Calculated properties

compound	system	method	remark	result
aluminum-doped SiGe (F-43m) with a dopant concentration of 2.2×10²⁰ atoms/cm³ (0.926% of the germanium replaced)	ordered alloy, periodic array of neutral dopants, at the undoped r2SCAN lattice, no spin-orbit coupling	r2SCAN meta-GGA	not checked against measurements	hole Fermi energy (E<sub>v</sub> − E<sub>F</sub>) with the acceptors replaced by host atoms and their holes compensated by jellium 0.137 eV
reaction Ti(N(CH3)2)2Cl2(g) + 3 Al(CH3)3(g) → Al3Ti(s) + 2 CH3NCH2(g) + 9/2 C2H6(g) + 2 HCl(g)	-	ωB97M(2) with measured sublimation enthalpies and rev-vdW-DF2's formation energy of the solid	the same calculation in ωB97M-V missed its lab check	ΔH<sub>r</sub> at 298 K 1.80 eV